1. Pt(111)/MoSi₂N₄ monolayer contact: r²SCAN+rVV10 with HSE06 band edges (remark: this method failed a lab check: a barrier's change between two contacts, against spectra) electron barrier 1.41 eV, hole barrier 0.963 eV